Formula, Symmetry, Method, Atomic volume [Å³/atom]
K2TaNbO6, I4mm, DFT-LDA, 12.3